Calculated properties

H/fcc Al(111) (ordered, one H atom per 1×1 cell), primitive surface cell / DFT-r2SCAN (remark: the layer's order was imposed) / mean Al-H nearest-neighbour distance for bonds between added atoms and the substrate 1.91 Å